crystal  symmetry  system  functional  remark  energy of formation [eV]
ordered In2.5Ga0.5S4  I-4  neutral interstitial H, 28 atoms per supercell, pure elements as reference  r2SCAN+SOC  doubtful: it includes the strain energy of another functional's geometry  0.5
MgAu2Sn  P4/mmm  neutral interstitial B, 32 atoms per supercell, pure elements as reference  DFT (PBEsol)  -  2.3